We ran r2SCAN on an O atom (bonded to 2 In, 1 Ga and 1 Zn; 2.93 Å from the defect) at an O vacancy holding one H (charge -1; as H on metal; the missing O was bonded to 1 In, 1 Ga and 2 Zn; nearest metals Zn at 2.1 Å, In at 2.3 Å, Zn at 2.3 Å, Ga at 2.5 Å and Ga at 3.4 Å) in In-Ga-Zn oxide (amorphous, 1:1:2 metal atomic ratio) (remark: such values missed their lab check; a learned potential made the glass; metals trap two of the electrons, and in HSE06 such forms are almost never as stable as charge +1; includes a lasting rearrangement of the glass) and found that its ¹⁷O quadrupolar coupling constant C_Q is -3.87 MHz and its EFG asymmetry parameter η is 0.36.

When the gas-phase reaction P(CH3)3 → P(CH3)2 + CH3 is calculated with a collision-limit estimate on CCSD(T)//PBE0-D3(BJ) with Lindemann falloff (remark: not checked against measurements), the upper-limit log10 k (k in s⁻¹) at 300 °C with 100 Pa of N$_2$ as bath gas is -8.8.